First-principles data

When MnTe2 (P-3m1) is calculated with PBEsol+DMFT, the largest persistent d-electron local moment in the paramagnet is 3.323 μB and the maximum equal-time d-shell moment is 3.518 μB. We ran PBEsol+DMFT on SrNi₂Si₂ (#139) and found that its largest persistent d-electron local moment in the paramagnet is 0.059 μB, its maximum equal-time d-shell moment is 0.970 μB and its quasiparticle mass renormalisation is 1.152. When Pd4S3O (I-42m) is calculated with PBEsol+DMFT, the largest persistent d-electron local moment in the paramagnet is 0.000 μB, the maximum equal-time d-shell moment is 0.857 μB and the quasiparticle mass renormalisation is 1.092. We ran PBEsol+DMFT on TiTaS₃Se (#156) and found that its largest persistent d-electron local moment in the paramagnet is 0.068 μB, its maximum equal-time d-shell moment is 1.474 μB and its quasiparticle mass renormalisation is 1.041. When Pd₆HfSn (#225) is calculated with PBEsol+DMFT, the largest persistent d-electron local moment in the paramagnet is 0.014 μB, the maximum equal-time d-shell moment is 0.698 μB and the quasiparticle mass renormalisation is 1.016. When CaRu₂SiGe (#107) is calculated with PBEsol+DMFT, the largest persistent d-electron local moment in the paramagnet is 0.041 μB, the maximum equal-time d-shell moment is 1.414 μB and the quasiparticle mass renormalisation is 1.111. We ran PBEsol+DMFT on Rb₂Ag₂TiSe₄ (#21) and found that its largest persistent d-electron local moment in the paramagnet is 0.026 μB and its maximum equal-time d-shell moment is 1.513 μB. We ran PBEsol+DMFT on CdNi₂Si₂ (#139) and found that its largest persistent d-electron local moment in the paramagnet is 0.037 μB, its maximum equal-time d-shell moment is 0.952 μB and its quasiparticle mass renormalisation is 1.117.